Simulation summary

Task: estimate the DFT-HSE06 result for a slab model of the (110) surface of HgTl (~11 Å thick, outermost Hg replaced by Li).
Answer: work function φ 3.40 eV

Task: estimate the DFT-r2SCAN result for sulfur at the selenium position (S_Se) in a sheet of TiSe2 (1/24 substitution).
Answer: work function φ 5.42 eV

Task: estimate the DFT-r2SCAN result for the (101) surface of Nb5Ir4Pd (P4/mmm) (8.4 Å film).
Answer: work function φ 4.09 eV

Q: What does DFT (LDA) give for a slab model of the (11-20) surface of Ni2Ga2Al (~8 Å thick, indexed on the ordered crystal's axes, outermost Al replaced by Sn)?
A: The work function φ is 4.81 eV.